Relaxed structures from a DFT study of interstitial Cl near the interface of amorphous HfO2 on amorphous In3GaZn2O8

They can include metastable forms and reference structures, such as a clean host or a free molecule. Learned potentials proposed many of the starting structures, and made any amorphous part.

A periodic cell (ClGa10Hf40In30O160Zn20, net moment 1 μB), relaxed in r2SCAN:
261
Lattice="11 0 0 0 11 0 0 0 26.6804" pbc="T T T"
O 5.652 8.967 0.003
O 7.88 0.997 0.104
Cl 7.712 7.083 0.287
In 1.693 9.208 0.254
O 4.392 5.722 0.383
O 4.036 0.236 0.558
Ga 0.821 4.115 0.71
O 3.361 8.157 0.748
O 10.454 5.5 0.922
In 9.654 1.893 0.974
Zn 4.784 1.957 1.016
O 0.282 7.837 1.153
O 7.662 9.663 1.47
O 7.033 4.754 1.582
O 0.861 10.285 1.848
O 0.546 2.693 1.931
In 9.827 9.431 1.868
In 4.631 9.604 1.865
O 1.917 5.074 1.968
Zn 7.295 0.451 2.186
In 3.662 6.471 2.156
In 1.804 1.042 2.414
In 8.797 5.314 2.405
Ga 0.672 6.455 2.406
O 9.326 0.436 2.533
O 3.47 2.296 2.502
O 8.956 7.543 2.63
Zn 7.103 8.161 2.608
O 6.144 2.062 2.709
Zn 5.792 3.965 2.679
O 9.094 3.191 2.83
O 5.242 7.699 2.896
O 3.146 10.484 3.194
O 2.073 7.321 3.289
Zn 2.896 3.882 3.409
O 5.861 10.556 3.399
O 4.521 5.032 3.595
O 10.598 5.715 3.716
Zn 4.528 1.02 3.766
In 1.666 9.215 3.903
Zn 7.713 2.407 3.967
In 10.908 3.53 4.015
O 10.526 9.235 4.048
O 0.704 1.392 4.284
O 7.887 5.644 4.346
In 9.978 0.203 4.591
In 9.317 7.404 4.676
In 5.71 6.553 4.758
O 7.231 8.143 4.75
O 7.993 0.681 4.964
O 1.819 3.824 5
In 6.613 9.976 5.334
O 3.615 1.409 5.41
O 7.021 3.078 5.685
O 9.758 3.649 5.732
O 3.845 6.88 5.831
Ga 8.059 4.634 5.899
O 1.905 9.104 5.957
In 1.635 1.538 6.203
In 2.603 5.251 6.335
O 6.267 5.462 6.418
O 4.757 9.716 6.386
O 10.782 0.174 6.547
O 9.842 8.031 6.558
Ga 3.437 8.428 6.717
Ga 4.254 0.447 6.852
Zn 5.466 3.557 6.903
In 7.639 1.438 6.991
Zn 0.293 9.262 6.983
O 7.476 10.354 7.206
O 5.577 1.557 7.44
O 8.763 5.381 7.48
O 0.968 5.632 7.491
O 3.782 4.149 7.577
In 10.529 4.063 7.72
O 2.712 0.443 7.819
Ga 9.097 7.136 7.942
O 0.871 2.414 7.958
O 9.072 2.342 8.129
Zn 6.464 6.02 8.21
O 3.03 8.115 8.523
In 10.385 0.64 8.576
O 6.351 4.03 8.82
O 7.504 7.622 8.752
O 0.547 9.78 8.887
Zn 1.371 6.727 9.045
In 7.039 9.742 9.121
O 10.35 7.065 9.283
Zn 5.418 1.329 9.445
Zn 2.11 2.115 9.41
In 2.654 10.015 9.451
In 4.361 4.454 9.62
O 4.905 10.414 9.599
O 7.283 1.131 9.723
O 9.097 10.056 9.728
In 8.024 3.349 9.795
O 10.028 4.284 9.828
O 5.345 6.386 9.795
O 4 2.454 9.928
O 2.679 5.67 10.196
Ga 10.517 8.82 10.283
O 10.458 1.266 10.525
In 3.754 7.402 10.644
O 2.287 0.566 10.739
Ga 9.772 5.955 10.801
O 1.243 7.897 10.756
In 6.986 7.101 11.077
O 6.571 9.119 11.137
O 1.65 3.053 11.194
O 7.981 5.29 11.177
In 8.585 0.574 11.264
O 9.134 7.703 11.351
O 3.449 9.188 11.576
Ga 5.086 10.155 11.581
In 10.612 3.09 11.651
O 8.49 2.704 11.788
Zn 0.77 0.41 11.875
In 3.556 1.978 11.972
O 4.051 4.118 12.079
In 2.041 4.889 12.084
O 10.822 9.717 12.076
O 5.413 0.92 12.227
O 10.86 5.289 12.178
O 5.239 6.851 12.468
In 1.366 8.361 12.791
Zn 8.08 4.261 12.914
O 8.053 10.685 13.025
In 9.133 8.812 13.136
O 10.786 1.522 13.155
Ga 4.979 5.186 13.218
O 2.271 6.509 13.428
O 2.578 1.002 13.556
O 5.172 9.87 13.631
O 6.398 4.179 13.752
O 1.202 3.914 13.927
O 10.685 7.585 13.931
Zn 5.813 8.054 13.95
O 7.667 7.655 13.986
Hf 6.351 0.428 14.191
Zn 3.368 10.383 14.337
O 9.257 4.642 14.389
Hf 0.064 5.664 14.38
Zn 9.768 0.727 14.683
Hf 1.167 2.056 14.688
O 2.245 8.79 14.694
O 5.205 1.956 15.045
O 4.321 5.324 14.97
O 8.067 0.432 15.382
Hf 3.115 6.979 15.369
O 0.462 10.948 15.352
Zn 8.289 6.729 15.52
O 10.416 2.423 15.674
Hf 5.825 3.92 15.72
O 4.88 7.995 15.651
O 1.516 5.853 15.926
O 5.821 10.758 16.114
O 2.461 2.422 16.208
O 10.018 5.995 16.247
O 7.501 2.826 16.324
O 3.086 10.765 16.273
Hf 9.266 3.907 16.387
O 6.952 5.468 16.358
Hf 1.345 9.754 16.636
Hf 4.335 1.229 16.802
O 7.655 7.97 17.001
Hf 5.818 8.952 17.164
Hf 7.803 0.947 17.297
O 4.693 3.424 17.315
O 2.507 7.85 17.292
O 10.804 8.319 17.352
O 0.113 4.111 17.588
O 9.495 10.692 17.638
Hf 0.635 6.453 17.671
Hf 1.991 3.33 17.903
O 5.939 1.274 18.24
O 8.609 4.652 18.187
O 9.228 2.075 18.253
Hf 7.05 6.018 18.331
Hf 9.04 8.817 18.311
O 5.305 7.375 18.37
O 1.288 10.692 18.441
O 4.506 9.913 18.475
O 7.245 10.053 18.497
O 3.359 1.898 18.644
O 2.179 5.179 18.715
O 0.876 2.144 19.129
Hf 10.483 0.557 19.216
Hf 3.592 8.159 19.285
Hf 5.244 2.964 19.382
Hf 10.03 3.683 19.404
O 5.987 4.797 19.377
O 10.657 5.889 19.476
O 8.318 7.193 19.457
O 1.461 7.717 19.696
O 10.026 9.466 19.984
Hf 5.968 10.717 20.036
Hf 2.518 0.65 20.051
O 6.832 2.281 20.425
Hf 1.528 5.791 20.614
O 3.613 6.593 20.598
O 4.519 1.001 20.683
O 9.78 1.953 20.707
O 8.68 4.504 20.702
O 2.738 9.679 20.68
O 5.146 9.037 20.802
O 0.648 0.173 20.97
O 0.469 4.026 20.993
O 4.291 3.594 21.086
Hf 9.319 6.359 21.087
Hf 0.724 9.066 21.182
O 7.362 10.612 21.452
O 2.315 1.894 21.692
Hf 7.547 3.301 21.912
O 0.129 6.972 21.869
Hf 0.323 2.157 22.022
Hf 4.426 5.398 22.073
O 8.086 7.657 22.071
O 6.443 5.002 22.35
O 2.329 5.559 22.481
Hf 4.012 9.005 22.494
Hf 4.165 2.075 22.637
O 2.044 8.484 22.749
Hf 8.266 9.548 22.771
O 10.288 9.421 22.86
O 8.908 5.348 22.963
O 5.088 7.218 22.955
O 4.243 10.936 23.04
O 6.218 2.226 23.212
O 8.898 2.575 23.296
O 0.416 0.806 23.609
O 4.104 4.014 23.596
Hf 7.123 6.551 23.564
O 0.455 3.3 23.75
Hf 1.469 6.806 23.79
O 7.223 8.612 24.316
O 8.611 10.907 24.377
O 3.198 1.747 24.53
Hf 9.7 4.182 24.488
O 3.933 8.966 24.631
Hf 10.754 10.251 24.741
Hf 7.481 1.688 24.751
O 0.095 5.786 24.893
O 8.659 6.222 24.998
O 2.996 6.34 24.989
O 5.855 5.867 25.074
Hf 4.013 10.931 25.148
O 6.064 0.22 25.184
Hf 1.139 1.943 25.157
O 0.629 8.291 25.173
O 8.007 3.53 25.461
Hf 3.858 4.364 25.546
O 1.882 10.67 25.458
Hf 4.633 7.415 25.768
Hf 7.415 9.843 26.066
O 10.784 0.751 26.194
O 10.593 3.248 26.179
O 2.178 3.527 26.235
Hf 10.188 7.095 26.173
O 9.515 9.187 26.204
O 5.253 3.137 26.298
Zn 6.681 4.59 26.418

A periodic cell (ClGa10Hf40In30O160Zn20, charge -1), relaxed in r2SCAN:
261
Lattice="11 0 0 0 11 0 0 0 26.6804" pbc="T T T"
O 5.195 3.169 0.006
O 2.713 0.993 0.23
O 4.234 5.694 0.245
Cl 6.385 7.815 0.203
In 1.69 9.226 0.221
O 5.119 10.792 0.495
O 3.468 8.266 0.645
Ga 0.78 4.13 0.709
O 10.415 5.46 0.9
Zn 4.5 1.667 0.964
In 9.635 1.86 0.976
O 0.308 7.806 1.109
O 7.002 5.114 1.445
O 7.58 9.771 1.5
In 9.774 9.445 1.796
O 0.83 10.201 1.892
O 0.506 2.738 1.956
Zn 5.704 3.868 2.027
O 1.907 5.082 1.962
In 3.676 6.489 2.04
In 4.576 9.561 2.086
In 1.788 1.061 2.218
Zn 7.184 0.471 2.286
In 8.784 5.278 2.377
Ga 0.704 6.476 2.387
O 8.866 7.489 2.352
O 9.301 0.441 2.513
O 3.493 2.27 2.584
Zn 7.07 8.164 2.582
O 6.197 2.104 2.726
O 9.049 3.2 2.818
O 5.176 7.715 2.969
O 2.118 7.382 3.205
O 3.093 10.548 3.172
O 4.628 4.997 3.34
Zn 2.975 3.922 3.386
O 5.797 10.589 3.569
O 10.589 5.774 3.683
Zn 4.525 1.105 3.82
In 1.593 9.249 3.83
Zn 7.646 2.464 3.988
In 10.928 3.523 3.981
O 10.422 9.193 3.994
O 0.697 1.367 4.247
O 7.913 5.629 4.333
In 9.96 0.206 4.547
In 9.298 7.396 4.556
In 5.708 6.423 4.657
O 7.255 8.124 4.664
O 1.84 3.846 4.941
O 7.993 0.677 4.972
In 6.63 9.918 5.378
O 3.607 1.393 5.478
O 9.793 3.667 5.709
O 7.056 3.074 5.753
O 3.838 6.811 5.784
Ga 8.086 4.635 5.9
O 1.891 9.081 5.891
In 1.617 1.452 6.168
In 2.603 5.202 6.335
O 6.28 5.464 6.393
O 4.761 9.656 6.431
O 10.773 0.123 6.518
O 9.839 7.958 6.499
Ga 3.419 8.372 6.653
Ga 4.256 0.392 6.879
Zn 5.487 3.522 6.914
Zn 0.273 9.206 6.932
In 7.658 1.397 6.986
O 7.513 10.308 7.225
O 5.595 1.499 7.448
O 8.76 5.329 7.512
O 0.98 5.579 7.505
O 3.806 4.124 7.581
In 10.544 4.015 7.71
O 2.709 0.388 7.845
O 0.886 2.36 7.934
Ga 9.117 7.095 7.912
O 9.095 2.301 8.124
Zn 6.467 6.001 8.189
O 3.018 8.062 8.478
In 10.401 0.596 8.559
O 7.529 7.586 8.749
O 6.362 4.007 8.823
O 0.537 9.728 8.85
Zn 1.392 6.704 9.029
In 7.051 9.697 9.131
O 10.364 7.035 9.27
Zn 5.435 1.281 9.447
Zn 2.141 2.042 9.378
In 2.646 9.944 9.442
In 4.375 4.417 9.621
O 4.924 10.363 9.614
O 7.3 1.115 9.734
O 9.103 10.025 9.74
In 8.041 3.317 9.785
O 10.049 4.243 9.823
O 5.36 6.36 9.788
O 4.017 2.412 9.923
O 2.694 5.638 10.199
Ga 10.524 8.784 10.266
O 10.477 1.227 10.514
In 3.771 7.365 10.643
O 2.305 0.506 10.734
O 1.277 7.896 10.73
Ga 9.79 5.916 10.786
In 7.006 7.063 11.066
O 1.675 3.007 11.182
O 8.001 5.254 11.175
O 6.6 9.084 11.156
In 8.603 0.545 11.268
O 9.154 7.662 11.346
In 10.637 3.052 11.639
O 3.476 9.141 11.593
Ga 5.107 10.116 11.594
O 8.517 2.675 11.786
Zn 0.782 0.374 11.865
In 3.568 1.935 11.961
O 4.076 4.082 12.074
In 2.064 4.846 12.081
O 10.838 9.681 12.064
O 5.428 0.884 12.235
O 10.885 5.257 12.165
O 5.268 6.818 12.47
In 1.393 8.335 12.78
Zn 8.101 4.226 12.916
O 8.081 10.665 13.039
In 9.152 8.783 13.124
O 10.808 1.483 13.154
Ga 4.998 5.154 13.217
O 2.288 6.479 13.417
O 2.603 0.969 13.559
O 5.198 9.842 13.65
O 6.419 4.153 13.758
O 1.226 3.88 13.92
O 10.709 7.557 13.914
O 7.69 7.641 13.999
Zn 5.832 8.019 13.962
Hf 6.371 0.406 14.207
O 9.288 4.606 14.383
Hf 0.089 5.638 14.366
Zn 3.391 10.359 14.355
Zn 9.793 0.69 14.7
Hf 1.187 2.022 14.687
O 2.272 8.766 14.684
O 4.338 5.308 14.965
O 5.231 1.936 15.056
O 8.084 0.427 15.397
Hf 3.13 6.966 15.372
O 0.491 10.918 15.37
Zn 8.316 6.724 15.533
O 10.442 2.395 15.673
Hf 5.845 3.912 15.73
O 4.902 7.971 15.671
O 1.537 5.83 15.914
O 5.842 10.746 16.138
O 2.481 2.384 16.205
O 10.043 5.983 16.228
O 7.518 2.824 16.335
O 6.959 5.473 16.349
O 3.121 10.735 16.294
Hf 9.296 3.885 16.387
Hf 1.377 9.734 16.673
Hf 4.359 1.219 16.819
O 7.675 7.962 17.019
Hf 5.833 8.936 17.189
Hf 7.82 0.944 17.317
O 4.685 3.41 17.305
O 2.507 7.837 17.288
O 10.813 8.307 17.367
O 0.145 4.108 17.578
Hf 0.647 6.435 17.661
O 9.505 10.695 17.661
Hf 2.031 3.321 17.891
O 9.251 2.086 18.242
O 8.648 4.669 18.166
O 5.961 1.272 18.267
Hf 7.092 6.023 18.324
Hf 9.059 8.82 18.338
O 5.33 7.386 18.408
O 4.532 9.9 18.524
O 7.255 10.04 18.522
O 1.314 10.674 18.468
O 3.386 1.888 18.657
O 2.203 5.177 18.703
O 0.914 2.139 19.1
Hf 10.51 0.571 19.234
O 6.004 4.8 19.314
Hf 5.265 2.98 19.4
Hf 10.063 3.686 19.407
Hf 3.619 8.161 19.359
O 10.68 5.902 19.473
O 8.334 7.202 19.486
O 1.505 7.73 19.733
O 10.049 9.477 19.997
Hf 2.527 0.676 20.087
Hf 5.954 10.695 20.057
O 6.862 2.382 20.44
Hf 1.548 5.779 20.597
O 3.655 6.57 20.604
O 4.542 1.006 20.716
O 9.841 1.954 20.684
O 8.707 4.517 20.674
O 2.748 9.708 20.726
O 5.127 9.037 20.911
O 0.664 0.184 21
O 0.476 4.03 20.993
O 4.314 3.641 21.088
Hf 9.305 6.349 21.122
Hf 0.741 9.089 21.201
O 7.356 10.634 21.454
O 2.312 1.933 21.704
Hf 7.521 3.445 21.929
O 0.118 6.973 21.867
Hf 0.319 2.172 22.098
Hf 4.426 5.435 22.137
O 8.094 7.646 22.113
O 6.451 5.174 22.308
O 2.295 5.576 22.46
Hf 4.166 2.118 22.646
Hf 3.975 9.1 22.604
O 2.039 8.495 22.809
O 10.303 9.425 22.832
Hf 8.275 9.552 22.757
O 8.877 5.361 23.041
O 4.114 0.025 23.129
O 6.22 2.336 23.179
O 8.929 2.585 23.2
O 4.885 7.254 23.196
O 4.095 4.028 23.582
O 0.395 0.848 23.698
Hf 7.254 6.572 23.729
Hf 1.309 6.788 23.727
O 0.488 3.314 23.789
O 7.258 8.658 24.298
O 8.663 10.899 24.359
Hf 9.758 4.134 24.482
Hf 7.54 1.691 24.62
O 3.281 1.899 24.573
Hf 10.759 10.223 24.733
O 4.147 9.096 24.768
O 6.092 0.266 24.945
O 10.953 5.796 24.868
O 2.801 6.258 24.932
O 5.782 5.695 24.95
O 0.502 8.243 25.157
O 1.866 10.453 25.173
Hf 3.982 0.045 25.29
Hf 1.252 1.823 25.341
O 7.999 3.499 25.392
O 8.423 6.258 25.437
Hf 4.429 7.221 25.441
Hf 3.877 4.184 25.578
Hf 7.374 10.045 26.078
O 10.568 3.126 26.189
O 2.08 3.635 26.184
Hf 10.095 7.072 26.21
O 10.867 0.58 26.32
Zn 6.956 4.853 26.281
O 9.355 9.12 26.256
O 7.942 0.995 26.638

A periodic cell (ClGa10Hf40In30O160Zn20, charge +1), relaxed in r2SCAN:
261
Lattice="11 0 0 0 11 0 0 0 26.6804" pbc="T T T"
O 5.681 8.928 0.012
O 7.906 0.984 0.112
Cl 7.853 7.006 0.09
In 1.701 9.236 0.262
O 4.366 5.688 0.384
O 4.068 0.218 0.556
Ga 0.871 4.085 0.73
O 3.351 8.153 0.765
O 10.484 5.464 0.893
In 9.687 1.849 1.003
Zn 4.805 1.96 1.002
O 0.306 7.812 1.117
O 7.676 9.629 1.453
O 6.98 4.88 1.606
O 0.56 2.669 1.945
In 9.829 9.404 1.874
In 4.642 9.592 1.88
O 0.856 10.271 1.858
O 1.936 5.048 1.987
Zn 7.306 0.418 2.204
In 3.672 6.439 2.178
In 8.804 5.298 2.39
Ga 0.686 6.43 2.398
O 9.326 0.405 2.548
In 1.813 1.023 2.452
O 3.485 2.278 2.492
O 8.951 7.511 2.593
Zn 7.106 8.119 2.578
O 6.166 2.06 2.685
Zn 5.822 3.954 2.698
O 9.09 3.178 2.802
O 5.247 7.684 2.879
O 3.147 10.461 3.197
O 2.073 7.309 3.277
Zn 2.925 3.845 3.443
O 5.868 10.554 3.398
O 4.532 5.013 3.612
O 10.599 5.697 3.695
Zn 4.542 1.015 3.766
In 1.67 9.191 3.921
Zn 7.728 2.393 3.972
In 10.909 3.518 4.019
O 10.523 9.204 4.036
O 0.696 1.373 4.295
O 7.901 5.631 4.345
In 9.977 0.17 4.611
In 9.311 7.384 4.662
O 7.233 8.135 4.728
In 5.716 6.546 4.763
O 7.995 0.668 4.964
O 1.817 3.812 5.006
In 6.618 9.96 5.339
O 3.609 1.397 5.398
O 7.019 3.07 5.676
O 9.755 3.631 5.726
O 3.845 6.877 5.825
Ga 8.059 4.624 5.901
O 1.899 9.086 5.969
In 1.631 1.525 6.215
In 2.6 5.249 6.34
O 6.271 5.455 6.418
O 4.756 9.707 6.378
O 9.834 8.021 6.546
O 10.781 0.155 6.557
Ga 3.439 8.42 6.727
Ga 4.253 0.439 6.845
Zn 5.465 3.553 6.904
In 7.634 1.434 6.994
Zn 0.288 9.241 7.001
O 7.476 10.35 7.208
O 5.571 1.554 7.434
O 8.765 5.369 7.478
O 0.962 5.627 7.491
O 3.779 4.146 7.576
In 10.526 4.055 7.722
O 2.713 0.434 7.814
Ga 9.093 7.128 7.936
O 0.864 2.404 7.965
O 9.069 2.339 8.131
Zn 6.458 6.016 8.212
O 3.022 8.114 8.53
In 10.376 0.633 8.584
O 7.5 7.617 8.748
O 6.345 4.027 8.819
O 0.543 9.775 8.898
Zn 1.361 6.722 9.049
In 7.033 9.737 9.122
O 10.342 7.064 9.281
Zn 5.408 1.333 9.44
Zn 2.1 2.12 9.421
In 2.649 10.018 9.456
In 4.352 4.455 9.62
O 4.9 10.417 9.597
O 7.274 1.135 9.72
O 9.089 10.055 9.734
In 8.016 3.35 9.798
O 10.024 4.284 9.831
O 5.337 6.385 9.793
O 3.991 2.456 9.931
O 2.67 5.67 10.2
Ga 10.508 8.815 10.289
O 10.447 1.26 10.534
In 3.747 7.401 10.646
O 2.277 0.569 10.748
Ga 9.766 5.957 10.803
O 1.222 7.885 10.77
In 6.98 7.1 11.072
O 6.564 9.12 11.139
O 1.641 3.058 11.201
O 7.977 5.291 11.179
In 8.568 0.574 11.264
O 9.129 7.704 11.354
In 10.603 3.09 11.643
O 3.438 9.191 11.572
Ga 5.076 10.158 11.574
O 8.482 2.706 11.796
Zn 0.757 0.411 11.882
In 3.546 1.984 11.975
O 4.036 4.12 12.089
In 2.027 4.897 12.088
O 10.813 9.719 12.092
O 5.406 0.924 12.227
O 10.84 5.287 12.195
O 5.228 6.854 12.461
In 1.349 8.357 12.8
Zn 8.085 4.268 12.919
O 8.04 10.69 13.03
In 9.122 8.812 13.138
O 10.783 1.539 13.166
Ga 4.969 5.192 13.215
O 2.283 6.521 13.43
O 2.575 1.022 13.574
O 5.157 9.877 13.627
O 6.398 4.197 13.75
O 1.195 3.932 13.936
O 10.668 7.575 13.948
Zn 5.8 8.061 13.931
O 7.651 7.656 13.979
Hf 6.343 0.433 14.176
Zn 3.356 10.389 14.331
O 9.216 4.671 14.432
Hf 0.032 5.652 14.393
Zn 9.75 0.774 14.684
Hf 1.159 2.075 14.695
O 2.22 8.804 14.708
O 5.206 1.974 15.044
O 4.325 5.33 14.98
O 8.057 0.452 15.386
Hf 3.101 6.974 15.362
O 0.446 10.992 15.372
Zn 8.279 6.719 15.502
O 4.862 8 15.634
O 10.404 2.48 15.685
Hf 5.828 3.926 15.707
O 1.495 5.854 15.931
O 5.803 10.768 16.104
O 2.455 2.456 16.222
O 9.995 5.993 16.301
O 3.076 10.787 16.273
O 7.493 2.832 16.357
O 6.985 5.446 16.386
Hf 9.24 3.928 16.454
Hf 1.334 9.773 16.618
Hf 4.328 1.249 16.789
O 7.64 7.981 16.974
Hf 5.807 8.961 17.132
Hf 7.798 0.96 17.299
O 4.725 3.444 17.325
O 2.504 7.851 17.294
O 10.803 8.337 17.327
O 9.497 10.708 17.637
O 0.07 4.111 17.656
Hf 0.628 6.473 17.667
Hf 1.953 3.334 17.919
O 5.927 1.27 18.239
O 9.23 2.081 18.281
O 8.553 4.629 18.315
Hf 6.999 6.032 18.341
O 5.291 7.378 18.347
Hf 9.031 8.832 18.266
O 1.281 10.688 18.448
O 4.494 9.907 18.466
O 7.239 10.056 18.47
O 3.356 1.921 18.643
O 2.161 5.19 18.701
Hf 10.475 0.563 19.221
O 0.871 2.124 19.152
Hf 3.569 8.156 19.249
Hf 5.249 2.974 19.356
O 8.29 7.218 19.424
Hf 10.003 3.696 19.469
O 5.944 4.847 19.451
O 10.64 5.917 19.485
O 1.448 7.731 19.684
Hf 2.519 0.65 20.028
O 10.013 9.43 19.976
Hf 5.954 10.693 20.006
O 6.872 2.342 20.38
O 3.593 6.572 20.546
Hf 1.52 5.801 20.6
O 4.539 0.998 20.669
O 9.77 1.97 20.745
O 2.74 9.683 20.678
O 5.147 9.027 20.797
O 0.639 0.173 20.969
O 0.528 4.009 20.978
O 8.813 4.58 20.975
Hf 9.323 6.484 21.033
O 4.276 3.551 21.066
Hf 0.721 9.075 21.172
O 7.37 10.656 21.411
O 2.335 1.858 21.698
Hf 7.524 3.275 21.924
O 0.13 6.989 21.867
Hf 0.354 2.149 22.02
Hf 4.416 5.352 21.983
O 8.046 7.706 22.042
O 6.464 5.014 22.35
O 2.347 5.563 22.458
Hf 3.987 9.032 22.465
Hf 4.176 2.055 22.63
O 2.034 8.49 22.745
Hf 8.255 9.604 22.75
O 10.271 9.429 22.847
O 5.029 7.213 22.865
O 4.266 10.936 23.039
O 6.239 2.223 23.219
O 8.998 5.552 23.206
O 8.906 2.631 23.334
Hf 6.918 6.684 23.477
O 0.428 0.796 23.612
O 4.121 4.012 23.563
O 0.514 3.268 23.762
Hf 1.488 6.798 23.78
O 7.159 8.681 24.264
O 8.612 10.941 24.37
O 3.246 1.74 24.539
O 8.736 6.229 24.541
Hf 9.801 4.086 24.562
O 3.957 8.945 24.619
Hf 10.748 10.237 24.728
Hf 7.481 1.716 24.807
O 0.135 5.756 24.913
O 3.001 6.318 24.975
O 5.841 5.921 25.072
O 6.081 0.233 25.206
Hf 1.2 1.878 25.175
O 0.655 8.293 25.158
Hf 4.048 10.911 25.152
O 1.917 10.675 25.449
O 8.064 3.556 25.532
Hf 3.876 4.343 25.521
Hf 4.586 7.413 25.829
Hf 7.428 9.84 26.063
O 10.818 0.705 26.211
O 10.653 3.182 26.193
O 2.213 3.495 26.24
Hf 10.249 7.087 26.166
O 9.525 9.183 26.171
O 5.308 3.13 26.262
Zn 6.692 4.625 26.432
